Computed values

CH3-terminated amorphous SiO2 (4.1 Si-CH3 nm⁻²), C atom (in C7H6O; bonded to H and 2 C; one of 5 alike) of reacted benzaldehyde (turned into C8H9O (with CH3 from the slab, on Si)), surface coverage 0.69 nm⁻² by r2SCAN+rVV10 (remark: one small patch, and a learned potential made the glass; other products may be lower) -> bond length C-H 1.08 Å, bond length C-C 1.39 Å, height above the adsorbate-free surface's top heavy atom 2.7 Å